DFT results

Calculations on 4H-SiC [P63mc] with r²SCAN (on a learned potential's structures, which DFT didn't relax again where its forces were small, with any size correction from that potential's own relaxations) yield a migration barrier for interstitial Cu along the easiest path of 1.64 eV.
Calculations on Ba12Zr9Mo2O36 [P-3m1] with r²SCAN (on a learned potential's structures, which DFT didn't relax again where its forces were small, with any size correction from that potential's own relaxations) yield a migration barrier for interstitial Cu along the easiest path of 2.30 eV.
With r²SCAN (on a learned potential's structures, which DFT didn't relax again where its forces were small, with any size correction from that potential's own relaxations), we obtain for MgTa2O6 [P42/mnm] (ion: Cu, by: interstitial, directions: 1) a migration barrier for interstitial Cu along the easiest path of 0.48 eV.
With r²SCAN (on a learned potential's structures, which DFT didn't relax again where its forces were small, with any size correction from that potential's own relaxations), we obtain for orthorhombic SrSnO3 [Pnma] (ion: Cu, by: interstitial, directions: 1) a migration barrier for interstitial Cu along the easiest path of 0.94 eV.
Calculations on MgVO3 [Cmcm] with r²SCAN+U (on a learned potential's structures, which DFT didn't relax again where its forces were small, with any size correction from that potential's own relaxations) yield a migration barrier for interstitial Cu along the easiest path of 0.23 eV.
With r²SCAN (on a learned potential's structures, which DFT didn't relax again where its forces were small, with any size correction from that potential's own relaxations), we obtain for CdB2O4 [I-4] (ion: Cu, by: interstitial, directions: 1) a migration barrier for interstitial Cu along the easiest path of 1.73 eV.
Calculations on MnAl4Cr3O12 [P-1] (ion: Cu, by: interstitial, directions: 1) with r²SCAN+U (on a learned potential's structures, which DFT didn't relax again where its forces were small, with any size correction from that potential's own relaxations) yield a migration barrier for interstitial Cu along the easiest path of 2.51 eV.
Calculations on Lu2V2Si3O12 [I4_1/acd] (ion: Cu, by: interstitial, directions: 1) with r²SCAN+U+rVV10 (on a learned potential's structures, which DFT didn't relax again where its forces were small, with any size correction from that potential's own relaxations) yield a migration barrier for interstitial Cu along the easiest path of 4.01 eV.
Calculations on La2Ti3O9 [C2/m] with r²SCAN (on a learned potential's structures, which DFT didn't relax again where its forces were small, with any size correction from that potential's own relaxations) (remark: here with no correction for the supercell's size) yield a migration barrier for interstitial Cu along the easiest path of 0.43 eV.
With r²SCAN (on a learned potential's structures, which DFT didn't relax again where its forces were small, with any size correction from that potential's own relaxations), we obtain for two-layer pseudowollastonite (CaSiO3) (ion: Cu, by: interstitial, directions: 1) a migration barrier for interstitial Cu along the easiest path of 0.73 eV.